At the HISS level, interstitial O near the interface of SiO2 on the polar faces of 4H-SiC (model 3) (0.7 Å into the amorphous SiO2 from interface 1, the Si face, (0001), of 4H-SiC against SiO2, bonded to 1 C + 1 Si at charge +2, bonded to 2 Si at charge -2) (remark: one site in one model; the same calculation in HSE06 missed its lab check) shows a (+2/0) charge transition level above the VBM of 4H-SiC of 0.75 eV.

According to DFT-HSE06, O_i near the a-Al2O3/a-In3GaZn2O8 interface (a-Al2O3 side, 5.0 Å from interface 2, nearest neighbors 2 Al and 1 O (q = 0), 3 Al (q = -2)) (remark: one site in one model; a metastable level; its depth differs with its charge; this method missed its lab check; includes rebonding) has an energy of the vertical -1 → -2 charge transition level measured from the valence band edge of amorphous In3GaZn2O8 of 2.90 eV, an E_rel (q: -1 → -2, after the vertical transition) of 1.97 eV and a mass-weighted displacement ΔQ between charge states -1 and -2 of 9.3 amu^½ Å.

According to ωB97X-D3(BJ), the ReCl5 + H2O2 → Re(OOH)Cl4 + HCl TS (protolysis, gas phase) (triplet pathway) has a length of the developing hydrogen–chlorine bond of 1.46 Å and a Mayer bond order of the forming H-Cl bond of 0.64.

According to RPBE//rev-vdW-DF2, SiH3N(CH3)2_ad → N(CH3)2_ad + SiH3_ad on O-precovered Mo3Si(110) (Si-term., 16.3 O_ad/nm²) (1.35 nm² of surface per periodic cell) (remark: the surface itself rearranges; the layer rearranges into a lower form than its reference; it may split as it lands; the barrier may be too high, as the path starts above the reactants' lowest state; counts from the reactant's rearranged layer; the top may be too high, as its layer is in a higher form than the reactant's; the search may have missed a lower arrangement of the layer; may include a further rebuilding of the surface) has a transition-state energy relative to the adsorbed reactant of 2.85 eV.

According to optB88-vdW//rev-vdW-DF2, the loss of one H atom from adsorbed CH3CH2OH to the Ru(0001) surface, leaving CH3CH2O* and H*, at a CH2CHCHCH2 precoverage of 2.0 per nm² (1.02 nm² of surface per periodic cell) (remark: the same calculation in rev-vdW-DF2 missed its lab check on clean surfaces' barriers) has a transition-state energy relative to the adsorbed reactant of 0.58 eV and a reverse activation barrier from the separately adsorbed products of 1.28 eV.

According to RPBE//rev-vdW-DF2, the reaction Cu(hfac)(cod)(g) + 21/4 N2O(g) → Cu(s) + cod(g) + 5/4 CF4(g) + 7/2 CO2(g) + 1/4 CO(g) + 21/4 N2(g) + HF(g) (cod: 1,5-cyclooctadiene, hfac: hexafluoroacetylacetonate) (remark: this method missed its lab check, putting depositions too far uphill) has a ΔE_rxn (electronic) of -14.60 eV, a ΔG at 200 °C with each gas at 1 bar of -19.29 eV, a ΔG at 300 °C with each gas at 1 bar of -20.18 eV and a ΔG at 400 °C with each gas at 1 bar of -21.08 eV.

According to LAK on r2SCAN geometries, α-Ga2O3 (R-3c) containing 1.3×10²¹ cm⁻³ substitutional F on O sites (2.08% site fraction) (periodic charge-neutral doping, pristine r2SCAN lattice constants, SOC not included) (remark: not checked against measurements) has a height of the Fermi level above the conduction band bottom for rigid-band doping of the pure crystal to the same free-electron density of 1.258 eV and a g(E_F) of the undoped host in the rigid-band model at equal electron concentration of 2e+21 per eV per cm³.

According to LC-ωPBE-D3(BJ)/SMD//B3LYP-D4 with no outer waters, the aqueous conversion of [Mo(C4H3O6)(OH)(H2O)2] (octahedral, triplet, ligand bound by 1 alcohol O and 2 carboxyl O, protonated at alcohol O) to [Mo(C4H4O6)(OH)2(H2O)] (octahedral, triplet, ligand bound by 1 alcohol OH and 2 carboxyl O, protonated at alcohol O and coordinated alcohol O) (balanced by liquid water; ligand, in any protonation state: L-tartrate) (remark: not checked against measurements) has a standard ΔG at 25 °C of 7.2 kJ mol⁻¹.

At the PBEsol on HSE06 geometries level, Cl_O-Y_Al in sapphire (Al2O3) (charge 0, spin 1/2, about C1 symmetry, nucleus: Cl with 3 Al at 2.12 to 2.24 Å and 1 Y at 2.44 Å, part of the defect, 2.44 Å from the atom with the most spin) (remark: this charge is never the stable one; the isotropic part lacks core polarization; in a test radical the isotropic part was over 25% off the all-electron value) shows an isotropic part of the ³⁵Cl hyperfine interaction of 42.8 MHz and an A_aniso(³⁵Cl) (A∥ = A_iso + 2A_aniso) of -0.60 MHz.

At the DFT-HSE06 level, Ge on B's site in cubic BAs (F-43m) (net spin 0 μB at charge +1 and 1 μB at charge 0) (remark: such values missed their lab check) shows a full width at half maximum of the emission band at 0 K for hole capture at charge 0 of 0.07 eV.

At the TASK on r2SCAN geometries level, Sc-doped InGaZnO4 (R3m, 11.1% of Ga sites substituted, 1.4×10²¹ cm⁻³) (gallium and zinc occupying different crystal layers, neutral dopant superlattice, r2SCAN cell parameters of the undoped host, SOC excluded) (remark: not checked against measurements) shows a no. of free carriers per dopant (host conduction or valence band) of 0.00.

According to DFT-r2SCAN, brittle cleavage parallel to the (11-20) crystallographic plane of LiTaO3 (R3c) (corrugated cut in the LiNbO3-type structure, halves interpenetrating by 0.72 Å, O the outermost species on both sides) has a rigid decohesion energy at an opening of 0.15 Å of 0.135 J/m2, a rigid decohesion energy at an opening of 0.3 Å of 0.476 J/m2, a rigid decohesion energy at an opening of 0.45 Å of 0.932 J/m2, a rigid decohesion energy at an opening of 0.6 Å of 1.439 J/m2, a rigid decohesion energy at an opening of 0.8 Å of 2.114 J/m2 and a rigid decohesion energy at an opening of 1.05 Å of 2.869 J/m2.

At the HSE06 on r2SCAN geometries level, an O atom (bonded to 2 Ga and 1 Zn; 3.54 Å from the defect) at interstitial H (charge -1; as a hydroxyl; nearest metals Zn at 2.4 Å, Zn at 2.4 Å, Zn at 2.7 Å, Zn at 2.9 Å and Ga at 3.3 Å) in amorphous Ga-Zn oxide (Ga:Zn = 1:2) (remark: such values missed their lab check; a learned potential made the glass; metals trap two of the electrons, and in HSE06 such forms are almost never as stable as charge +1; includes a lasting rearrangement of the glass) shows a NQCC C_Q for ¹⁷O of 5.74 MHz.

According to PBEsol on r2SCAN geometries, the recoil ejection of SiO from the surface of Si0.5Ge0.5(100) (2×1), H-capped on every dimer atom, with 19.6 nm⁻² of extra O added (kick along the outward normal to the group SiO as a whole with ligands that it shared with its neighbours, which has 2 Si-O, 1 Si-Ge and 1 O-Si bonds to the surface and whose Si lies 4.75 Å below the highest atom, 1.22 nm² cell at 0 K) (remark: not checked against measurements) has a ΔE for removal of neutral SiO to infinity (all atoms frozen) of 11.38 eV.

According to optB88-vdW on rev-vdW-DF2 geometries, an ordered monolayer of the thiol C6HF5S (R-SH → RS* + ½ H2, R = pentafluorophenyl) on adsorbate-free Mo(110) surface (grafting density 2.86 molecules/nm², 1 per simulation cell) (remark: not checked against measurements; noisy by about 0.05 eV) has a work function Φ of the uncoated substrate of 4.84 eV.

According to harmonic transition-state theory on RPBE//rev-vdW-DF2, SiH3N(CH3)2(ads) → SiH2N(CH3)2(ads) + H(ads) on Si-terminated IrSi(011), axes b < a < c, at an F precoverage of 5.1 nm⁻² (1.57 nm² of surface per periodic cell) (remark: it may split as it lands; only an estimate, as no saddle converged; may be too fast, as any rise to the separated fragments isn't counted) has a log10 of the forward rate coefficient in s⁻¹ at 200 °C of 9.4, a log10 of the forward rate coefficient in s⁻¹ at 300 °C of 10.0 and a log10 of the forward rate coefficient in s⁻¹ at 400 °C of 10.4.